cubic CoPtMnGe in F-43m | DFT (PBEsol) | lowest ω_opt(Γ) (< 0 if imaginary): 126.9 cm-1
Co3Pt4Cu in P4/mmm | EAM (force field) | lowest ω_opt(Γ) (< 0 if imaginary): 51.12 cm-1
monoclinic FeBSi in C2/m | MACE-MPA-0 (machine-learned potential) | lowest ω_opt(Γ) (< 0 if imaginary): 132.4 cm-1
monoclinic Cu3Pd8 in C2/m | SevenNet-0 (machine-learned potential) | lowest ω_opt(Γ) (< 0 if imaginary): 47.27 cm-1
monoclinic Ru2La3Ge3 in C2/m | PET-OMat-S (machine-learned potential) | lowest ω_opt(Γ) (< 0 if imaginary): 29.79 cm-1
NaLiH2S2 in Pm | SevenNet-l3i5+D3(BJ) (machine-learned potential) | lowest ω_opt(Γ) (< 0 if imaginary): -156.4 cm-1
tetragonal InCuAg2 in P4/mmm | DFT (PBEsol) | lowest ω_opt(Γ) (< 0 if imaginary): 82.09 cm-1 | R at 589 nm: 78.55 % | 589 nm refractive index: 1.051 | optical extinction coefficient at a wavelength of 589 nm: 3.923 | 193 nm refractive index: 1.080 | optical extinction coefficient at a wavelength of 193 nm: 1.525
orthorhombic In2Au5Ni in Pmm2 | MACE-MPA-0 (machine-learned potential) | lowest ω_opt(Γ) (< 0 if imaginary): 35.87 cm-1
triclinic Cu3Li3P2S8 in P1 | PET-OMat-S (machine-learned potential) | lowest ω_opt(Γ) (< 0 if imaginary): 65.28 cm-1
monoclinic C7H4NiO2S7 in C2/c, at 1 GPa | r2SCAN+D3(BJ) | lowest ω_opt(Γ) (< 0 if imaginary): 40.06 cm-1
Pt5ZnSi in P4/mmm | PET-OMat-S (machine-learned potential) | lowest ω_opt(Γ) (< 0 if imaginary): 56.29 cm-1
tetragonal Al3CoAg2 in P4/mmm | MACE-MPA-0 (machine-learned potential) | lowest ω_opt(Γ) (< 0 if imaginary): 51.14 cm-1
orthorhombic BiPbAu6 in Pmm2 | PET-MAD-S 1.6 (machine-learned potential) (remark: doubtful: it relaxed to a cell whose proportions differ from the given one's by over 8%) | lowest ω_opt(Γ) (< 0 if imaginary): 15.43 cm-1
B3 AlAs, -2% biaxial strain in the (001) plane | DFT (PBEsol) | lowest ω_opt(Γ) (< 0 if imaginary): 359.5 cm-1 | ε_∞ (isotropic average): 9.473 | long-wavelength refractive index n_∞ averaged over polarisation directions: 3.078; vs experiment: unstrained AlAs (F-43m): refractive index = 2.97 (300 K); unstrained AlAs (zinc-blende, F-43m): electronic permittivity = 8.2
tetragonal YMg4La3 in P4/mmm | r2SCAN meta-GGA | lowest ω_opt(Γ) (< 0 if imaginary): 57.53 cm-1
tetragonal UAsS in I4/mmm | DFT (PBEsol) | lowest ω_opt(Γ) (< 0 if imaginary): 71.86 cm-1